| Formula | Case | Theory | Remark | Result |
|---|---|---|---|---|
| hydrogen-covered AlN(000-1) | neutral B atom on Al's site, H on three top atoms in four, 1.00 nm² cell | r2SCAN+rVV10 | - | Bader charge of the B atom (in the second atomic layer) 2.23 e; Bader charge of the B atom (in the fourth atomic layer) 2.18 e; Bader charge of the B atom (in the sixth atomic layer) 2.18 e |
| sphalerite zinc monoselenide | B at the Se position | r2SCAN | - | Bader charge of the B atom (defect charge +3) 0.48 e |
| B-diniobium pentoxide | B at the Nb position | r2SCAN | this charge state isn't settled | Bader charge of the B atom (defect charge +4) 2.44 e |